DFT results

Formula & Theory & Remark & Result \\
\hline
Tc on amorphous ZrO2 & r²SCAN & a learned potential made the glass; this method failed a lab check: effective work function on HfO₂ & effective work function 4.25 eV \\
cubic TiCoSb(110)/cubic InP(110) junction & r2SCAN+rVV10 & - & work per unit area to separate the interface into two free surfaces 2.39 J/m2; shortest nearest-neighbor distance across the interface 2.20 Å; potential step due to the interface dipole -0.181 eV \\
interface of In0.1875Ga0.8125As with Al0.125Ga0.875As0.8125Sb0.1875, pseudomorphic on GaAs(001) & HSE06 + spin-orbit coupling & - & conduction band step from the first layer to the second layer 0.311 eV; valence band step from the second layer to the first layer -0.157 eV; calculated bandgap of the first layer 1.02 eV; calculated bandgap of the second layer 1.17 eV \\
R3m InSe(0001) on I41/a BaWO4(101) & r2SCAN+rVV10 & - & work per unit area to separate the interface into two free surfaces 0.228 J/m2; shortest nearest-neighbor distance across the interface 3.12 Å; potential step due to the interface dipole 0.282 eV \\
NaCl-type NdS(100)/orthorhombic LaYO3(100) junction & r2SCAN+rVV10 & this method failed a lab check: work of separation & work per unit area to separate the interface into two free surfaces 0.976 J/m2 \\
cubic CaF2(111)/rhombohedral GeSb2Te4(0001) junction, lattice match 2 & r2SCAN+rVV10 & - & work per unit area to separate the interface into two free surfaces 0.211 J/m2; shortest nearest-neighbor distance across the interface 3.18 Å; potential step due to the interface dipole -0.0199 eV \\
P42/mnm TiO2(110) on 4H SiC(10-10) & r2SCAN+rVV10 with HSE06 band edges & - & valence band step from the substrate to the film -1.33 eV; conduction band step from the substrate to the film -1.10 eV \\
R-3c Ti2O3(0001) on F-43m ZnTe(111)B & r2SCAN+rVV10 & - & shortest nearest-neighbor distance across the interface 2.59 Å; potential step due to the interface dipole -0.748 eV \\
cubic InSb(110)/orthorhombic CaTiO3(001) junction & r2SCAN+rVV10 & - & work per unit area to separate the interface into two free surfaces 0.379 J/m2; shortest nearest-neighbor distance across the interface 2.21 Å; potential step due to the interface dipole 0.531 eV \\
Pm-3m CoGa(110) on R3m InGaZnO4(11-20) & r2SCAN+rVV10 with HSE06 band edges & this method failed a lab check: a barrier's change between two metals on one substrate & n-SBH 0.363 eV; p-SBH 2.62 eV \\
anosovite-type Ta3N5(110) covered by columbite-type MgNb2O6(100) & r2SCAN+rVV10 with HSE06 band edges & - & valence band step from the substrate to the film -1.91 eV; conduction band step from the substrate to the film 1.04 eV \\
cubic CoAl2O4(110)/orthorhombic perovskite YScO3(001) junction & r2SCAN+rVV10 & - & work per unit area to separate the interface into two free surfaces 2.73 J/m2; shortest nearest-neighbor distance across the interface 1.77 Å; potential step due to the interface dipole 1.73 eV \\